Calculated properties

Crystal; Symmetry; Case; Functional; Remark; Surface energy σ [J m-2]
GaScY2N4 (010); C2/m; 8.1 Å slab; MACE-MPA-0+D3(BJ) (machine-learned potential); -; 2.43
Ba3Ge4 (010); Immm; 7.5 Å slab; optB88-vdW; doubtful: it includes the strain energy of another functional's geometry; 0.86
Ga3InCu (010); P21/m; 7.8 Å slab; DFT-LDA; doubtful: it includes the strain energy of another functional's geometry; 0.94
ScNb2B4; Immm; (010) surface, 6.7 Å film; DFT (r2SCAN); -; 3.86
HgTm (110); Pm-3m; 10.4 Å slab; SevenNet-0 (machine-learned potential); -; 0.65
AgCu3; Imma; (001) surface, 14.7 Å film; DFT (r2SCAN); -; 1.12
Au4Ta (110); I4/mmm; 8.2 Å slab; DFT (PBEsol); -; 1.63
MoWCr2N4 (11-20); P-6m2; 4.2 Å slab; HSEsol; doubtful: it includes the strain energy of another functional's geometry; 3.20
YS2 (001); P21/c; 3.9 Å slab; DFT (PBEsol); -; 0.55
Zn2WTi5 (100); I4/mmm; 11.3 Å slab; r2SCAN+SOC; doubtful: it includes the strain energy of another functional's geometry; 2.10
Ag3Al; C2/c; (001) surface, 11.7 Å film; hybrid DFT (HSE06); doubtful: it includes the strain energy of another functional's geometry; 0.82
Al5IrFe4 (110); P4/mmm; 8.2 Å slab; MACE-MPA-0 (machine-learned potential); -; 1.77
Be2SeTe (110); I-42d; 5.7 Å slab; WC; doubtful: it includes the strain energy of another functional's geometry; 0.74
Al2VTi (110); P4/mmm; 5.8 Å slab; SevenNet-l3i5 (machine-learned potential); -; 1.75
NiCa2 (001); Cmcm; 11.9 Å slab; hybrid DFT (HSE06); doubtful: it includes the strain energy of another functional's geometry; 0.64
ZrIn2Te3 (010); C2/m; 19.2 Å slab; PET-OMat-S (machine-learned potential); -; 0.42
AlIn2 (001); C2/c; 11.1 Å slab; r2SCAN+D3(BJ)-ATM+SOC; -; 0.63
Co4Mn (110); I4/m; 11.6 Å slab; MEAM (force field); -; 1.99
Al5Ni2Ta (100); I4/mmm; 7.9 Å slab; SG4; doubtful: it includes the strain energy of another functional's geometry; 2.00
β-TaNO (110); P21/c; 7.0 Å slab; DFT (PBEsol); -; 1.81
AlScGe (010); Cmcm; 19.6 Å slab; PET-MAD-S 1.6 (machine-learned potential); -; 1.36
RuTi2Si2 (100); P4/mbm; 6.1 Å slab; N12; doubtful: it includes the strain energy of another functional's geometry; 2.80
Ba2IrNiZn6; R-3m; (11-20) surface, 6.6 Å film; PET-OMat-S (machine-learned potential); -; 0.77
ZrMoGe; Pnma; (010) surface, 7.1 Å film; DFT (PBEsol); -; 2.47